First-principles data

ThOs2 in Fd-3m by DFT-r2SCAN => stiffness matrix element C11 263 GPa, stiffness matrix element C12 204 GPa, stiffness matrix element C44 28.3 GPa
barium calcium lanthanum sulfide (Ba₂CaLaS₄) in P2/m by r2SCAN+rVV10 => stiffness matrix element C46 16.7 GPa
barium silver oxide (BaAg₂O₄) in I4₁/a by DFT-r2SCAN => stiffness matrix element C16 14.3 GPa
La3Mg3PdIn2 in P-62m by DFT-r2SCAN => stiffness matrix element C11 73.5 GPa, stiffness matrix element C12 30.9 GPa, stiffness matrix element C13 45.1 GPa, stiffness matrix element C33 75.9 GPa, stiffness matrix element C44 35.3 GPa
calcium platinum indium silicide (Ca₂Pt₃InSi₄) in P4̄m2 by DFT-r2SCAN => stiffness matrix element C11 178 GPa, stiffness matrix element C12 74.0 GPa, stiffness matrix element C13 101 GPa, stiffness matrix element C33 194 GPa, stiffness matrix element C44 40.8 GPa, stiffness matrix element C66 29.2 GPa
intermetallic Sc₄PdPt₅ in C2/m by DFT-r2SCAN => stiffness matrix element C46 -1.0 GPa
zirconium titanium oxide (ZrTi₂O₆) in Cm by DFT-r2SCAN => stiffness matrix element C11 297 GPa, stiffness matrix element C12 123 GPa, stiffness matrix element C13 129 GPa, stiffness matrix element C22 312 GPa, stiffness matrix element C23 112 GPa, stiffness matrix element C33 269 GPa
Cu8SiS6 in Pmn21 by DFT-r2SCAN => stiffness matrix element C11 115 GPa, stiffness matrix element C12 52.9 GPa, stiffness matrix element C13 72.6 GPa, stiffness matrix element C22 116 GPa, stiffness matrix element C23 60.8 GPa, stiffness matrix element C33 117 GPa
Ba₄BiAsO in Cmcm by r2SCAN+rVV10 => stiffness matrix element C44 13.0 GPa, stiffness matrix element C55 28.7 GPa, stiffness matrix element C66 19.1 GPa
intermetallic Pd₈In₂Bi in P4/mmm by DFT-r2SCAN => stiffness matrix element C11 182 GPa, stiffness matrix element C12 117 GPa, stiffness matrix element C13 129 GPa, stiffness matrix element C33 185 GPa, stiffness matrix element C44 67.8 GPa, stiffness matrix element C66 62.0 GPa
NaNi(SO₄)F in C2/c by r2SCAN+U => stiffness matrix element C44 21.6 GPa, stiffness matrix element C55 44.9 GPa, stiffness matrix element C66 29.8 GPa, stiffness matrix element C15 13.7 GPa, stiffness matrix element C25 -3.6 GPa, stiffness matrix element C35 -9.0 GPa
CsMoHP2O9 in P21/c by DFT-r2SCAN => stiffness matrix element C11 111 GPa, stiffness matrix element C12 8.7 GPa, stiffness matrix element C13 7.8 GPa, stiffness matrix element C22 32.6 GPa, stiffness matrix element C23 16.9 GPa, stiffness matrix element C33 18.1 GPa
C₉H₁₀AgNO₃ in P2₁ by r2SCAN+rVV10 => stiffness matrix element C46 0.7 GPa
intermetallic BaCa₂Ga in Cmcm by DFT-r2SCAN => stiffness matrix element C11 45.9 GPa, stiffness matrix element C12 8.1 GPa, stiffness matrix element C13 18.5 GPa, stiffness matrix element C22 33.3 GPa, stiffness matrix element C23 15.1 GPa, stiffness matrix element C33 25.3 GPa
intermetallic TaW₃ in Immm by DFT-r2SCAN => stiffness matrix element C44 149 GPa, stiffness matrix element C55 116 GPa, stiffness matrix element C66 121 GPa
nickel(II) metavanadate in C2/m by r2SCAN+U => stiffness matrix element C11 130 GPa, stiffness matrix element C12 97.2 GPa, stiffness matrix element C13 26.3 GPa, stiffness matrix element C22 225 GPa, stiffness matrix element C23 88.0 GPa, stiffness matrix element C33 85.5 GPa